Calculated properties

formula & case & functional & remark & result \\
\hline
Ca-Zr co-doped wurtzite GaN with 8.33% Ca and 8.33% Zr on the cation sites & zero external stress, single Ga$_{40}$Ca$_4$Zr$_4$N$_{48}$ SQS cell, lowest-lying free (unconstrained) switching path found, 48-f.u. cell & DFT (LDA) & not checked against measurements & energy barrier for polarization reversal 91.3 meV per formula unit \\
w-GaN:Yb with Yb at 8.33% of cation sites & stress-free, single Ga$_{44}$Yb$_4$N$_{48}$ special quasirandom structure, collective polarization reversal through the hexagonal-BN-like intermediate & DFT-PBEsol & not checked against measurements & energy barrier for polarization reversal 393.2 meV per formula unit; total energy change on polarization reversal with the dopant configuration frozen 0.1 meV per formula unit; half of the polarisation reversal 2P_s along the c-axis 128.0 μC/cm2 \\